1. MgK2Cl2I2 (space group I4/mmm), pressure: 0.5 GPa: MN12-SX photon energy at which the absorption coefficient reaches 10 μm⁻¹ 6.125 eV, reflectance at 589 nm 8.164 %, 589 nm refractive index 1.800, absorption index k at 589 nm 0.000, 193 nm refractive index 2.433, absorption index k at 193 nm 0.207
2. In4AlP4Sb (space group Imm2), at 1 GPa: HSE06 photon energy at which the absorption coefficient reaches 10 μm⁻¹ 2.596 eV, reflectance at 589 nm 30.45 %, 589 nm refractive index 3.443, 193 nm refractive index 1.475, absorption index k at 193 nm 2.659
3. HgBe7S5Se3 (space group P3m1): DD-r2SCANH photon energy at which the absorption coefficient reaches 10 μm⁻¹ 4.950 eV, reflectance at 589 nm 16.85 %, 589 nm refractive index 2.393, absorption index k at 589 nm 0.000, 193 nm refractive index 3.151, absorption index k at 193 nm 0.574
4. tetragonal BaTiO3 (space group P4mm), +3.6% shear strain between [100] and [001]: MN15 photon energy at which the absorption coefficient reaches 10 μm⁻¹ 5.995 eV, reflectance at 589 nm 12.54 %, 589 nm refractive index 2.096, absorption index k at 589 nm 0.000, 193 nm refractive index 2.905, absorption index k at 193 nm 0.458 [observed: unstrained BaTiO3 (P4mm): refractive index 2.4 (average index)]
5. AuS2Cl (space group C2221): HSE06+D3 photon energy at which the absorption coefficient reaches 10 μm⁻¹ 1.992 eV, reflectance at 589 nm 37.05 %, 589 nm refractive index 3.913, absorption index k at 589 nm 0.853, 193 nm refractive index 2.110, absorption index k at 193 nm 0.843
6. Ca2Si3O8 (space group C2/m), +1% biaxial strain in the (001) plane, other dimensions held: PBEsol photon energy at which the absorption coefficient reaches 10 μm⁻¹ 6.090 eV, reflectance at 589 nm 9.164 %, 589 nm refractive index 1.868, absorption index k at 589 nm 0.000, 193 nm refractive index 2.225, absorption index k at 193 nm 0.190
7. SeO2 (space group P42/mbc), +4.5% shear strain between [110] and [001]: HSE06+D3(BJ) photon energy at which the absorption coefficient reaches 10 μm⁻¹ 5.452 eV, reflectance at 589 nm 11.35 %, 589 nm refractive index 2.016, absorption index k at 589 nm 0.000, 193 nm refractive index 2.746, absorption index k at 193 nm 1.201 [observed: unstrained SeO2 (P42/mbc): refractive index 1.76 (at 589 nm)]
8. SnIn2F6 (space group C2/m): r²SCAN photon energy at which the absorption coefficient reaches 10 μm⁻¹ 2.779 eV, reflectance at 589 nm 12.56 %, 589 nm refractive index 2.098, absorption index k at 589 nm 0.000, 193 nm refractive index 1.425, absorption index k at 193 nm 0.668
9. Sr2Si3O8 (space group C2/m): ωB97X photon energy at which the absorption coefficient reaches 10 μm⁻¹ 11.73 eV, reflectance at 589 nm 4.895 %, 589 nm refractive index 1.568, absorption index k at 589 nm 0.000, 193 nm refractive index 1.623, absorption index k at 193 nm 0.000
10. ScYC3N6 (space group Cm): PBE0 photon energy at which the absorption coefficient reaches 10 μm⁻¹ 4.968 eV, reflectance at 589 nm 13.09 %, 589 nm refractive index 2.134, absorption index k at 589 nm 0.000, 193 nm refractive index 2.533, absorption index k at 193 nm 0.988
11. CuNbO3 (space group R-3): HSE06 photon energy at which the absorption coefficient reaches 10 μm⁻¹ 2.364 eV, reflectance at 589 nm 33.02 %, 589 nm refractive index 3.702, absorption index k at 589 nm 0.005, 193 nm refractive index 2.517, absorption index k at 193 nm 1.341
12. CuFeAs2O6 (space group R3): PBEsol photon energy at which the absorption coefficient reaches 10 μm⁻¹ 0.414 eV, reflectance at 589 nm 31.03 %, 589 nm refractive index 1.877, absorption index k at 589 nm 1.615, 193 nm refractive index 1.845, absorption index k at 193 nm 1.300
13. SnPbSeTe (space group P4/nmm), -0.75% biaxial strain in the (001) plane: TASK photon energy at which the absorption coefficient reaches 10 μm⁻¹ 1.132 eV, reflectance at 589 nm 53.39 %, 193 nm refractive index 0.815, absorption index k at 193 nm 1.535
14. ordered PbS0.2Te0.8 (space group R-3m): r²SCAN photon energy at which the absorption coefficient reaches 10 μm⁻¹ 1.618 eV, reflectance at 589 nm 61.15 %, 589 nm refractive index 6.630, absorption index k at 589 nm 3.168, 193 nm refractive index 1.277, absorption index k at 193 nm 1.262
15. ZrCaO3 (space group P4/mbm): HSE06 photon energy at which the absorption coefficient reaches 10 μm⁻¹ 5.852 eV, reflectance at 589 nm 10.62 %, 589 nm refractive index 1.967, absorption index k at 589 nm 0.000, 193 nm refractive index 2.580, absorption index k at 193 nm 0.423 [observed: ZrCaO3 (orthorhombic perovskite, Pnma): refractive index 2.06 (at 589 nm, greatest principal value)]
16. SnSr2H8 (space group C2/m): PBEsol photon energy at which the absorption coefficient reaches 10 μm⁻¹ 3.238 eV, reflectance at 589 nm 15.45 %, 589 nm refractive index 2.295, absorption index k at 589 nm 0.000, 193 nm refractive index 1.807, absorption index k at 193 nm 1.433
17. Ba3ZnO4 (space group Amm2): PBEsol photon energy at which the absorption coefficient reaches 10 μm⁻¹ 3.615 eV, reflectance at 589 nm 15.19 %, 589 nm refractive index 2.275, absorption index k at 589 nm 0.068, 193 nm refractive index 1.821, absorption index k at 193 nm 1.033
18. ordered Ga0.5Al0.5P0.5As0.5 (space group Pmm2): HSE06 photon energy at which the absorption coefficient reaches 10 μm⁻¹ 3.215 eV, reflectance at 589 nm 28.05 %, 589 nm refractive index 3.252, absorption index k at 589 nm 0.010, 193 nm refractive index 1.953, absorption index k at 193 nm 3.000
19. Cu2MgGeSe4 (space group I-4): r²SCAN photon energy at which the absorption coefficient reaches 10 μm⁻¹ 1.312 eV, reflectance at 589 nm 24.27 %, 589 nm refractive index 2.574, absorption index k at 589 nm 0.906, 193 nm refractive index 2.602, absorption index k at 193 nm 1.920
20. YLa3Zn2O8 (space group Amm2): PBEsol photon energy at which the absorption coefficient reaches 10 μm⁻¹ 4.400 eV, reflectance at 589 nm 16.92 %, 589 nm refractive index 2.398, absorption index k at 589 nm 0.000, 193 nm refractive index 2.692, absorption index k at 193 nm 1.252
21. 6H-SiC, [1-100], [11-20] shear strain component = +2.25%: SCAN photon energy at which the absorption coefficient reaches 10 μm⁻¹ 5.027 eV, reflectance at 589 nm 20.50 %, 589 nm refractive index 2.655, absorption index k at 589 nm 0.000, 193 nm refractive index 3.970, absorption index k at 193 nm 1.247 [observed: unstrained SiC (α, 6H, P63mc): refractive index 2.67]
22. MnBeZn2S4 (space group I-42m), on the lattice of MgBeZn2S4: HSE06 photon energy at which the absorption coefficient reaches 10 μm⁻¹ 4.896 eV, reflectance at 589 nm 15.61 %, 589 nm refractive index 2.306, absorption index k at 589 nm 0.000, 193 nm refractive index 2.969, absorption index k at 193 nm 1.186
23. Cs2H2SSe (space group P-1), pressure: 1.5 GPa: PBEsol photon energy at which the absorption coefficient reaches 10 μm⁻¹ 3.784 eV, reflectance at 589 nm 13.92 %, 589 nm refractive index 2.190, absorption index k at 589 nm 0.000, 193 nm refractive index 2.174, absorption index k at 193 nm 1.121
24. MgGeP2 (space group I-42d), +1% biaxial strain in the (001) plane: r²SCAN photon energy at which the absorption coefficient reaches 10 μm⁻¹ 2.510 eV, reflectance at 589 nm 31.00 %, 589 nm refractive index 3.512, absorption index k at 589 nm 0.003, 193 nm refractive index 1.742, absorption index k at 193 nm 2.450